First-principles data

wurtzite GaN (P63mc), B on Ga's site next to Be on Ga's site, charge 0, spin 1/2, about Cs symmetry, nucleus: Ga with 4 N at 1.95 Å, 4.5 Å from the atom with the most spin, mean of 2 alike
functional: DD-PBE0 on HSE06 geometries
remark: the isotropic part lacks core polarization
A_iso(⁶⁹Ga): -4.82 MHz
Ga-69 dipolar hyperfine constant A_dip (A∥ = A_iso + 2A_dip): 0.48 MHz